CaB2O4 (Pa-3): theory against experiment

Density
- calculated, r2SCAN meta-GGA: 3.44 g/cm³
- measured: 3.426 g/cm³ (IV, high-pressure form made at 25-40 kbar)